Simulation summary

Within r²SCAN+rVV10, C24H20BRb (I-42m) is found to have a density of states effective mass for electrons of 3.7 m0, a CB effective density of states at 300 K of 1.8e+20 cm⁻³, a spacing of the two lowest CBs of 0.09 eV, a hole eff. mass of 15 m0, a density-of-states mass md* for holes of 20 m0 and a valence-band effective DOS at 300 K of 2.3e+21 cm⁻³.
BaHgS2 (Pmc21) was studied in r²SCAN+rVV10 shifted to the HSE06 gap, where its refractive index na at 589 nm equals 2.98, its refractive index for 589 nm light polarised parallel to the b-axis equals 2.79 and its c-axis refractive index at 589 nm equals 2.86.
Ca2LaSbO6 (R-3) was studied in r²SCAN+SOC, where its bandgap (r2SCAN, SOC included) equals 4.64 eV.
Within r2SCAN meta-GGA, EuGd2BeO5 (P21/c) is found to have a Pugh ratio (K/G) of 1.90, a longitudinal speed of sound of 5.50 km/s, a sound velocity vT (shear mode) of 3.06 km/s, an average sound velocity of 3.41 km/s, a Debye temperature (ΘD) of 442 K and a minimum lattice thermal conductivity of 1.2 W/m·K.